Computed values

Task: estimate the DFT-LDA result for In₂Pb₂O₅ in No. 123 (remark: doubtful).
Answer: electron band mass 0.46 m_0